First-principles data

Calculations on a full inhibitor layer of phenylphosphonic acid (bound by PhPO3H2 + OH* → PC6H6O3* + H2O) on methylated a-SiO$_{2}$ representing SiOCH, with surface densities of 2.8 nm⁻² for Si-CH$_{3}$ and 1.4 nm⁻² for OH (in-plane cell area 1.45 nm², areal density of 0.7 molecules/nm²) with r²SCAN+rVV10 (remark: another form might fill its gaps; one patch of a glass that a learned potential made; the slab may have a lower form; this layer may not form) yield a covered area fraction (van der Waals spheres) of 0.27, a largest opening diameter of 8.9 Å and a mean height of the topmost atoms of the molecules above the surface of 3.4 Å.